Ru(PF3)4 adsorbed on Ru(0001) precovered with 2.5 I per nm², 1.59 nm² cell by rev-vdW-DF2 (remark: an adsorbed state may be short-lived; the layer has a lower arrangement that the search missed; the search may have missed a lower arrangement of the layer) → net Bader charge on the adsorbate -0.71 e, work function change on adsorption 0.45 eV, highest harmonic wavenumber of the adsorbate 851 cm-1
NH3 on I-precovered Mo(110) (6.2 I/nm²), 1.12 nm² cell by rev-vdW-DF2 → net Bader charge on the adsorbate 0.03 e, work function change on adsorption -0.21 eV, highest harmonic wavenumber of the adsorbate 3398 cm-1